We ran DFT-r2SCAN on the Sc-Ir-Zn compound Sc<sub>4</sub>Ir<sub>2</sub>Zn (R-3m) and found that its bare conduction-electron plasma energy E<sub>p</sub> is 3.78 eV, its minimum unscreened plasma energy over polarizations is 3.55 eV, its ħω of the lowest plasmon is 13.25 eV, its α<sub>s</sub> (opaque sample) is 50 %, its daylight transmission at 10 nm thickness is 33 % and its width of the hyperbolic frequency range is 0.00 eV.
We ran DFT-r2SCAN on the Fe-Co compound FeCo<sub>7</sub> (P4/mmm) and found that its bare conduction-electron plasma energy E<sub>p</sub> is 7.33 eV, its minimum unscreened plasma energy over polarizations is 7.21 eV, its ħω of the lowest plasmon is 12.05 eV, its plasmonic figure of merit −ε′/ε″ at 633 nm is 0.36, its α<sub>s</sub> (opaque sample) is 31 % and its daylight transmission at 10 nm thickness is 21 %.
We ran r2SCAN+rVV10 on NiSbTe<sub>3</sub> (C2/m) and found that its bare conduction-electron plasma energy E<sub>p</sub> is 2.75 eV, its minimum unscreened plasma energy over polarizations is 2.15 eV, its ħω of the lowest plasmon is 17.17 eV, its α<sub>s</sub> (opaque sample) is 41 %, its daylight transmission at 10 nm thickness is 20 % and its width of the hyperbolic frequency range is 0.00 eV.
When the Sc-Ti-Zn compound ScTi<sub>2</sub>Zn<sub>3</sub> (P4/mmm) is calculated with DFT-r2SCAN, the bare conduction-electron plasma energy E<sub>p</sub> is 2.69 eV, the ħω of the lowest plasmon is 14.37 eV, the α<sub>s</sub> (opaque sample) is 46 %, the daylight transmission at 10 nm thickness is 25 % and the interband ε<sub>2</sub> averaged over 800–2500 nm is 28.